Computed values

* monoclinic Zn2CdSe3 [Cc]: HSE06 with spin-orbit coupling where it matters, averaged at 300 K, over all directions direction-averaged hole mass from HSE06 0.68 m_0
* WC-type zirconium monosulfide, (10-10) facet: r²SCAN+rVV10 surface energy 1.9 J/m2
* tetragonal Ni8Fe [I4/mmm]: r2SCAN calculated density 9.13 g/cm^3, energy above the lowest-energy combination of other phases -3 meV per atom, cohesive energy 4.70 eV atom⁻¹, electronic DOS g(EF) 0.64 per eV per atom
* orthorhombic CuCsO2 [Cmcm], (110) facet: HSE06, as a correction to r²SCAN E_vac − EC (HSE06) 1.48 eV, HSE06 ionization potential of the most stable surface 4.50 eV